## orthorhombic TlGaOS (No. 29)
r2SCAN+rVV10 results
electric field gradient (EFG) Vzz at thallium nuclei: -9.08 ×10²¹ V/m²
asymmetry parameter η of the Tl EFG tensor: 0.99
electric field gradient (EFG) Vzz at gallium nuclei: -6.58 ×10²¹ V/m²
asymmetry parameter η of the Ga EFG tensor: 0.49
Ga quadrupolar coupling magnitude: 27.2 MHz
maximum gallium nuclear quadrupole resonance (NQR) frequency: 14.1 MHz

## trigonal Cs₃RbZn₂Cl₈ (No. 164)
r2SCAN+rVV10 results
electric field gradient (EFG) Vzz at rubidium nuclei: -3.83 ×10²¹ V/m²
asymmetry parameter η of the Rb EFG tensor: 0.00
Rb quadrupolar coupling magnitude: 12.4 MHz
maximum rubidium nuclear quadrupole resonance (NQR) frequency: 6.18 MHz
electric field gradient (EFG) Vzz at zinc nuclei: -3.56 ×10²¹ V/m²
asymmetry parameter η of the Zn EFG tensor: 0.00

## K3Sc(IO3)6 (P-1)
r2SCAN results
electric field gradient (EFG) Vzz at scandium nuclei: 2.20 ×10²¹ V/m²
asymmetry parameter η of the Sc EFG tensor: 0.70
Sc quadrupolar coupling magnitude: 11.7 MHz
maximum scandium nuclear quadrupole resonance (NQR) frequency: 2.38 MHz

## tetragonal Y₄PTe₃ (No. 139)
r2SCAN+rVV10 results
electric field gradient (EFG) Vzz at phosphorus nuclei: -4.13 ×10²¹ V/m²
asymmetry parameter η of the P EFG tensor: 0.00

## trigonal RbNdSnBr₆ (No. 149)
r2SCAN+rVV10 results
electric field gradient (EFG) Vzz at bromine nuclei: -9.95 ×10²¹ V/m²
asymmetry parameter η of the Br EFG tensor: 0.80
Br quadrupolar coupling magnitude: 74.3 MHz
maximum bromine nuclear quadrupole resonance (NQR) frequency: 41.0 MHz

## tetragonal CaLa₂Pd₄Al₃ (No. 115)
r2SCAN results
electric field gradient (EFG) Vzz at calcium nuclei: 3.48 ×10²¹ V/m²
asymmetry parameter η of the Ca EFG tensor: 0.00
Ca quadrupolar coupling magnitude: 3.44 MHz
maximum calcium nuclear quadrupole resonance (NQR) frequency: 0.736 MHz
electric field gradient (EFG) Vzz at lanthanum nuclei: -5.89 ×10²¹ V/m²
asymmetry parameter η of the La EFG tensor: 0.83

## triclinic C₆H₂₂BiCl₆N₃O (No. 2)
r2SCAN+rVV10 results
electric field gradient (EFG) Vzz at oxygen nuclei: -15.0 ×10²¹ V/m²
asymmetry parameter η of the O EFG tensor: 0.75
O quadrupolar coupling magnitude: 9.26 MHz
maximum oxygen nuclear quadrupole resonance (NQR) frequency: 2.55 MHz

## SrLaMnO4 (Cmcm)
r2SCAN+U results
electric field gradient (EFG) Vzz at strontium nuclei: -4.79 ×10²¹ V/m²
asymmetry parameter η of the Sr EFG tensor: 0.25
Sr quadrupolar coupling magnitude: 35.3 MHz
maximum strontium nuclear quadrupole resonance (NQR) frequency: 5.86 MHz
electric field gradient (EFG) Vzz at lanthanum nuclei: -13.8 ×10²¹ V/m²
asymmetry parameter η of the La EFG tensor: 0.23

## Sc2CS (P63/mmc)
r2SCAN results
electric field gradient (EFG) Vzz at sulfur nuclei: 1.98 ×10²¹ V/m²
asymmetry parameter η of the S EFG tensor: 0.00
S quadrupolar coupling magnitude: 3.33 MHz
maximum sulfur nuclear quadrupole resonance (NQR) frequency: 1.67 MHz

## trigonal K₃CaZn₂F₉ (No. 164)
r2SCAN results
electric field gradient (EFG) Vzz at calcium nuclei: -0.94 ×10²¹ V/m²
asymmetry parameter η of the Ca EFG tensor: 0.00
Ca quadrupolar coupling magnitude: 0.925 MHz
maximum calcium nuclear quadrupole resonance (NQR) frequency: 0.198 MHz
electric field gradient (EFG) Vzz at zinc nuclei: 0.25 ×10²¹ V/m²
asymmetry parameter η of the Zn EFG tensor: 0.00

## AcPdSb (P63/mmc)
r2SCAN+rVV10 results
electric field gradient (EFG) Vzz at antimony nuclei: -10.0 ×10²¹ V/m²
asymmetry parameter η of the Sb EFG tensor: 0.00
Sb quadrupolar coupling magnitude: 131 MHz
maximum antimony nuclear quadrupole resonance (NQR) frequency: 39.4 MHz

## orthorhombic Ho₂ZnS₄ (No. 62)
r2SCAN results
electric field gradient (EFG) Vzz at zinc nuclei: -1.49 ×10²¹ V/m²
asymmetry parameter η of the Zn EFG tensor: 0.77
Zn quadrupolar coupling magnitude: 4.39 MHz
maximum zinc nuclear quadrupole resonance (NQR) frequency: 1.21 MHz